## F at the fcc Ir Σ7 (321)[$\bar{1}$11] symmetric tilt GB, 1 solute atom per 0.83 nm²
RPBE results
remark: only its sign in r2SCAN was checked against measurements
Rice-Wang change in the work of separation per solute atom (negative if embrittling) (solute at its most stable site on either fracture surface): -3.31 eV

## TiN (100), bare, pyridine adsorbed, 1.16 nm² surface unit cell, gas-phase pressure of 10 Pa
transition-state theory on r2SCAN+rVV10 results
remark: not checked against measurements
log10 of the equilibrium fractional coverage by the intact molecule, ignoring reactions (250 °C): -1.2

## monoclinic P21/c ZrO$_{2}$ doped with 6.25% Ge on the cation sites, epitaxially strained to the (111) plane of the polar phase at 0% biaxial strain, in its own lowest-energy orientation, single Zr$_{30}$Ge$_{2}$O$_{64}$ SQS
r2SCAN+rVV10 results
remark: not checked against measurements; the monoclinic phase is strongly distorted
shortest edge of the pseudocubic cell: 5.075 Å
middle edge of the pseudocubic cell: 5.170 Å
longest edge of the pseudocubic cell: 5.396 Å

## non-crystalline In–Ga–Zn oxide with [In]:[Ga]:[Zn] = 2:2:1, O atom (bonded to 1 In, 2 Ga and 1 Zn at 1.89 to 2.24 Å), quenched, defect-free, sample ID 7
r2SCAN with semicore states results
remark: such values missed their lab check; a learned potential made the glass
quadrupole coupling C_Q of ¹⁷O: 1.66 MHz

## CaZnSi (P6$_{3}$/mmc)
r2SCAN results
lattice constant a: 4.192 Å
lattice constant c: 8.294 Å

## InGaZnO$_{4}$ with an amorphous structure, O atom (bonded to 1 Ga and 2 Zn at 1.82 to 1.93 Å), quenched, defect-free, sample ID 1
r2SCAN with semicore states results
remark: such values missed their lab check; a learned potential made the glass
quadrupole coupling C_Q of ¹⁷O: 4.94 MHz

## cleavage of the Si–N bond in the silicon nitride model cluster Si(NHSiH$_{3}$)$_{3}$-NH$_{2}$ by aqueous HF$_{2}$⁻ in the presence of NH$_{4}$⁺, 3 additional explicit water molecules, 1 M preassociated etchant, associative pathway
ωB97M-V/SMD//B3LYP-D4 results
remark: this method missed its lab check; ωB97M-V's Si-N barriers are far below those from measured etch rates
Gibbs energy barrier at 25 °C (largest rise from the reactants or any minimum reached first): 31.2 kJ/mol
log10 of the Eyring rate per bond in s⁻¹ (25 °C, 1 mol/L of preassociated etchant): 7.3

## bare Ru(0001), reaction Hf(OtBu)4 → Hf(OtBu)3* + OtBu* (Hf(OtBu)4 = tetrakis(tert-butoxo)hafnium) at a full inhibitor layer of aniline (bound by aniline → C6H6N* + ½ H2; 1.9 per nm²), 1.57 nm² cell
r2SCAN+rVV10 results
reacting Hf-O distance at the transition state: 2.99 Å
reacting O-Ru distance at the transition state: 2.24 Å